Simulation summary

crystal & space group & system & method & remark & result \\
\hline
ordered ZrIn$_{0.5}$Ga$_{0.5}$ & P4/mmm & - & HSE06 & - & ΔE$_f$ -0.5 eV per atom \\
palladium germanide (Pd$_5$Ge) & C2/m & on the lattice of Ni5Ge & LDA & - & mean density of states in a window of roughly ±0.2 eV centred on E$_F$ 0.577 states/eV per atom \\
scandium ruthenium rhodium boride (ScRuRh$_2$B) & P4/mmm & - & PBEsol & without LO-TO splitting & highest Γ-point phonon frequency 638 cm-1 \\
Ni3In & Pm-3m & +1.2% uniaxial strain along [001] & LDA & - & net magnetization 0.2 μ_B/atom \\
strontium cadmium tin silicide (SrCd$_2$SnSi) & I4mm & - & PBEsol & - & softest optical mode frequency at q = 0 (negative if unstable) -37.76 cm-1 \\
VW$_3$Si$_2$C$_6$ & P3m1 & - & MACE-MPA-0 (machine-learned potential) & - & mean atomic volume 12 Å3/atom \\
Rb2YScS4 & P-3m1 & - & optB86b-vdW & - & average electron effective mass 0.73 m_e \\
ZnCdMg$_2$Se$_2$S$_2$ & Amm2 & - & r2SCAN & - & average distance from S to its 4 nearest neighbors 2.467 Å \\